First-principles data

DFT (r2SCAN) gives diffusion of interstitial phosphorus in Ti (space group P6_3/mmc, No. 194) (rate-limiting saddle for diffusion confined to the (001) plane, P bonded to 6 Ti, with host Ti atoms pushed off their ideal sites) a shortest P-Ti distance of 2.29 Å, a distance of P from the nearest ideal Ti site (a vacated one) of 1.43 Å and a length of P's hop of 1.64 Å.